DFT results

According to r²SCAN, MgPd3As [C2/m] has a 4d orbital population per Pd atom (occupied states) of 9.4, an EF-referenced center of mass of the occupied Pd 4d partial DOS of -3.03 eV, a 4s orbital population per As atom (occupied states) of 1.7, an EF-referenced center of mass of the occupied As 4s partial DOS of -11.31 eV, a 4p orbital population per As atom (occupied states) of 3.6 and an EF-referenced center of mass of the occupied As 4p partial DOS of -4.09 eV.
At the r2SCAN+rVV10 level, PbRb2Sb2 [C2/m, No. 12] shows a Sb–Sb nearest-neighbor distance of 2.88 angstrom, a nearest-neighbour Pb–Sb distance of 3.03 angstrom, a nearest-neighbour Rb–Sb distance of 3.60 angstrom and a nearest-neighbour Rb–Pb distance of 3.73 angstrom.
According to r²SCAN, Ba2O5S [C2/m, No. 12] has an EFG tensor eigenvalue Vzz for S of -0.86 ×10²¹ V/m², a η of the EFG at S of 0.55, a magnitude of e²qQ/h at the S site of 1.45 MHz and a highest S NQR frequency of 0.759 MHz.
At the r2SCAN+U level, Rb2Np3O14Te2 [P-1, No. 2] shows a nearest-neighbour Np–O distance of 1.78 angstrom, a nearest-neighbour Te–O distance of 1.87 angstrom and a nearest-neighbour Rb–O distance of 2.88 angstrom.